## HfO2 in P42/nmc
AM05 results
remark: doubtful: it includes the strain energy of another functional's geometry
energy relative to the C2/m phase: -14.17 meV per atom

## ordered Hf₀.₅Zr₀.₅O₂ in I4₁/a
WC results
remark: doubtful: it includes the strain energy of another functional's geometry
energy relative to the C2/m phase: -17.73 meV per atom

## anatase-type ZrO₂ in I4₁/amd
DFT (LDA) results
remark: doubtful: it includes the strain energy of another functional's geometry
energy relative to the C2/m phase: -49.63 meV per atom

## rhombohedral NbLiO₃ in R3c, started as Cc
SevenNet-0 (machine-learned potential) results
energy relative to the C2/m phase: -57.11 meV per atom

## Al₂O₃ in R3m
DFT (LDA) results
energy relative to the C2/m phase: 65.66 meV per atom

## Sb2SeTe2 in R3m
PBE+D3(BJ) results
energy relative to the C2/m phase: -19.68 meV per atom

## Mn₂P₂O₇ in P2₁/c
DFT-r2SCAN results
remark: not the ground state; doubtful: it includes the strain energy of another functional's geometry
energy relative to the C2/m phase: -0.43 meV per atom

## WP₂ in Cmc2₁
optB86b-vdW results
remark: doubtful: it includes the strain energy of another functional's geometry
energy relative to the C2/m phase: -14.16 meV per atom

## NbO2 in Fm-3m
MACE-MPA-0 (machine-learned potential) results
energy relative to the C2/m phase: 161.3 meV per atom

## InLuO₃ in Pnma
SevenNet-0 (machine-learned potential) results
energy relative to the C2/m phase: 8.08 meV per atom

## CaCl2-type VO₂
MACE-MPA-0 (machine-learned potential) results
energy relative to the C2/m phase: 0.03 meV per atom

## L10 FeNi in P4/mmm
EAM (force field) results
energy relative to the C2/m phase: -1.23 meV per atom

## CuCo in Pm3̄m
DFT (LDA) results
remark: doubtful: it includes the strain energy of another functional's geometry
energy relative to the C2/m phase: 144.3 meV per atom

## TiO₂ in Pnma
MACE-MPA-0+D3(BJ) (machine-learned potential) results
energy relative to the C2/m phase: 67.47 meV per atom

## CuIr in R3̄m
optB88-vdW results
remark: doubtful: it includes the strain energy of another functional's geometry
energy relative to the C2/m phase: -330.8 meV per atom

## BiI in Pm3̄m
r²SCAN+D3(BJ) results
remark: doubtful: it includes the strain energy of another functional's geometry
energy relative to the C2/m phase: 644.5 meV per atom

## TaInSr₂O₆ in I4/m
LAK results
remark: doubtful: it includes the strain energy of another functional's geometry
energy relative to the C2/m phase: 3.61 meV per atom

## ε-TiO
LDA (VWN) results
remark: doubtful: it includes the strain energy of another functional's geometry
energy relative to the C2/m phase: -69.90 meV per atom

## NiPd in R3̄m
PET-OMat-S (machine-learned potential) results
energy relative to the C2/m phase: 33.29 meV per atom

## LiNbO3-type SnZnO₃
DFT-PBEsol results
energy relative to the C2/m phase: -36.58 meV per atom

## MoAs₂ in Pa3̄
PET-OMat-S (machine-learned potential) results
energy relative to the C2/m phase: 621.8 meV per atom

## Bi-V
MACE-MPA-0 (machine-learned potential) results
remark: doubtful
energy relative to the C2/m phase: 104.7 meV per atom

## As₂SeTe₂ in R3̄m
PBE+D3 results
remark: doubtful: it includes the strain energy of another functional's geometry
energy relative to the C2/m phase: -92.44 meV per atom

## Se in Pbam
DFT (LDA) results
remark: doubtful: it includes the strain energy of another functional's geometry
energy relative to the C2/m phase: 0.61 meV per atom